Computed values

When a surface O atom (bonded to Si, and to Mo of the adsorbate; 0.3 Å below the adsorbate-free surface's top heavy atom) beside the adsorbed product of the step O-MoCl4* + BEt3 → O-MoEtCl3* + BEt2Cl (earlier: MoCl5 binds at O-H and loses Cl as HCl) on α-cristobalite SiO₂(101) slab with single (Q3) silanols at a coverage of 4.9 nm⁻² (adsorbed at an areal density of 0.61/nm²) is calculated with PBEsol ΔSCF on r2SCAN+rVV10 geometries (remark: its lab check passed, but had no case like this; the product may have lower forms), the O 1s XPS binding energy referred to the vacuum level of the surface before adsorption and calibrated to a single measured peak is 538.12 eV and the E_B(O 1s) − E_B(substrate O 1s) is 0.18 eV.